Calculated properties

r2SCAN run on amorphous InGaZnO4 (cooled at 270 K/ps), In atom (bonded to 5 O; 3.75 Å from the defect) at an O vacancy holding one H (charge +1; as H on metal; the missing O was bonded to 1 In and 3 Zn; nearest metals Zn at 1.9 Å, Zn at 2.3 Å, In at 2.6 Å, Zn at 2.9 Å and Ga at 3.2 Å) (remark: not checked against measurements; a learned potential made the glass; includes a lasting rearrangement of the glass; without the cell's charged background, about 0.2 eV higher per unit of positive charge; with the core hole its sign may differ) finished: In 1s binding energy shift in the initial-state approximation, relative to the In mean in the pristine film = 0.15 eV, defect-induced initial-state shift in the In 1s binding energy of the same atom = -0.42 eV